Calculated properties

compound, system, theory, remark, difference between the polarities in the two interfaces' mean electron barrier (polarized up minus down) [eV]
shorted MIM capacitor with a wurtzite Al0.67Sc0.33N(0001) dielectric and Mo(110) electrodes, "8 cation planes thick, ordered alloy with zigzag chains of the rarer cation, bcc Mo strained to fit the film, single domain, with 1/3 F added for each outermost cation at its top interface", TASK on r2SCAN+rVV10 geometries, not checked against measurements; an interface reacted, -0.05